Compound; Symmetry; Case; Method; Remark; Result
alpha-quartz silicon dioxide; P3_221; C–Ga defect pair (C_Si–Ga_Si), q = -1; r2SCAN; -; "QTAIM charge of a single O atom 0.7 Å away from the defect centre -1.27 e; QTAIM charge of a single O atom 2.0 Å away from the defect centre -1.41 e; O QTAIM charge (single atom, 2.4 Å from the defect centre, lower-valued of 2 site types there) -1.50 e; q_Bader(O) for one atom 2.4 Å from the defect center (higher of 2 distinct values at this distance) -1.39 e; QTAIM charge of a single O atom 2.6 Å away from the defect centre -1.39 e; QTAIM charge of a single O atom 2.8 Å away from the defect centre -1.50 e"
amorphous HfO2 with 6.7 OH per nm²; -; "surface O atom (bonded to 2 H and Hf; donating an H bond to Cl, donating an H bond to O; 0.1 Å below the adsorbate-free surface's top heavy atom) beside reacted Si2Cl6 (split into Cl5Si2 (on O) and Cl (with no bond to the surface)), coverage 0.84 per nm²"; r2SCAN on r2SCAN+rVV10 geometries; "one small patch, and a learned potential made the glass; other products may be lower"; "ground-state QTAIM charge of O -1.34 e; O Bader charge (core-hole state, incl. hole charge) -0.85 e"